At the HSE06 level, Hg on the Ga site (HgGa) in tetragonal BaRh2GaAs (space group I4mm) (sublattice concentration 1/5) shows a D(E) averaged from about 0.4 eV below to about 0.4 eV above EF of 0.232 states/eV per atom.
At the HSE06 level, Ca on the Mg site (CaMg) (next to 2 Ir, 5 La, 4 Mg and 1 Rh) in orthorhombic Mg4La2IrRh (space group Amm2) (sublattice concentration 1/12) shows a D(E) averaged from about 0.4 eV below to about 0.4 eV above EF of 0.513 states/eV per atom.
According to r²SCAN+SOC, a neutral In-on-Mg antisite defect (InMg) (next to 1 Ga, 7 In and 4 Mg) in monoclinic Mg4In3Ga2 (space group C2/m) (supercell of 36 atoms) has a D(E) averaged from about 0.4 eV below to about 0.4 eV above EF of 0.356 states/eV per atom.
According to HSE06, Bi substituting for V in A15 V3Au (space group Pm-3n) (1 in 24) has a D(E) averaged from about 0.4 eV below to about 0.4 eV above EF of 0.764 states/eV per atom.
According to PBEsol, a neutral Ni vacancy (VNi) (site 3 of 4) in tetragonal Pt2PdNi9 (space group P4/mmm) (supercell of 48 atoms) has a D(E) averaged from about 0.4 eV below to about 0.4 eV above EF of 1.498 states/eV per atom, a spin polarisation in the vicinity of the Fermi level of -53.84 %, a total spin magnetic moment of the cell of 28.16 μB and a largest atomic spin magnetic moment of 0.834 μB.
According to HISS, monoclinic Mg4AuCu2Al (space group C2/m) has a D(E) averaged from about 0.4 eV below to about 0.4 eV above EF of 0.238 states/eV per atom.
According to MS-B86bl, a neutral native Mg interstitial (Mg_i) in tetragonal Ca2MgPt7P3 (space group I-4m2) (supercell of 26 atoms) has a D(E) averaged from about 0.4 eV below to about 0.4 eV above EF of 0.301 states/eV per atom.
At the r²SCAN+D3(BJ) level, a neutral Ti-on-Hf antisite defect (TiHf) (next to 3 S and 3 Se) in trigonal Hf2Ti2SSe7 (space group P3m1) (supercell of 36 atoms) shows a D(E) averaged from about 0.4 eV below to about 0.4 eV above EF of 0.224 states/eV per atom.
At the HSE06 level, a neutral Ni vacancy (VNi) (site 3 of 3) in orthorhombic Ni5Si (space group Cmmm) (supercell of 36 atoms) shows a D(E) averaged from about 0.4 eV below to about 0.4 eV above EF of 0.276 states/eV per atom, a spin polarisation in the vicinity of the Fermi level of -8.62 % and a largest atomic spin magnetic moment of 0.852 μB.
At the PBEsol level, a neutral N interstitial (N_i) in orthorhombic Sc2Pd5Al (space group Pbam) (supercell of 32 atoms) shows a D(E) averaged from about 0.4 eV below to about 0.4 eV above EF of 0.408 states/eV per atom.
At the PBEsol level, Li on the Pd site (LiPd) (site 2 of 3) in tetragonal Fe6CoPd3Ni2 (space group P4mm) (dopant: Li, 16.7%) shows a D(E) averaged from about 0.4 eV below to about 0.4 eV above EF of 0.898 states/eV per atom, a spin polarisation in the vicinity of the Fermi level of -49.19 %, a total spin magnetic moment of the cell of 39.8 μB and a largest atomic spin magnetic moment of 2.838 μB.
At the r²SCAN level, trigonal Co6CuAu11In12 (space group P31m) shows a D(E) averaged from about 0.4 eV below to about 0.4 eV above EF of 0.427 states/eV per atom, a spin polarisation in the vicinity of the Fermi level of -39.29 % and a largest atomic spin magnetic moment of 1.827 μB.
At the optPBE-vdW level, Mg on the Ti site (MgTi) (next to 1 Al, 12 Fe and 3 Ti) in trigonal Ti3Fe8Al (space group P3m1) (sublattice concentration 1/9) (remark: doubtful) shows a D(E) averaged from about 0.4 eV below to about 0.4 eV above EF of 0.981 states/eV per atom, a spin polarisation in the vicinity of the Fermi level of 1.17 %, a total spin magnetic moment of the cell of 34.22 μB and a largest atomic spin magnetic moment of 1.781 μB.
According to rVV10, HfSnTe2 (space group P4mm) has a D(E) averaged from about 0.4 eV below to about 0.4 eV above EF of 0.676 states/eV per atom, a VRH shear modulus G of 18.62 GPa, a Hill-averaged Young's modulus of 48.53 GPa and a Poisson's ratio (Voigt–Reuss–Hill average) of 0.303.
At the r²SCAN level, Ag on the Mg site (AgMg) in tetragonal CaMgGa2 (space group P4/mmm) (sublattice concentration 1/8) shows a D(E) averaged from about 0.4 eV below to about 0.4 eV above EF of 0.301 states/eV per atom.
According to AM05, cubic Zr6RhSn (space group Pm-3) has a D(E) averaged from about 0.4 eV below to about 0.4 eV above EF of 1.159 states/eV per atom.